- SrCa3Zr4O12 (Pm): r2SCAN electron band mass 0.82 m₀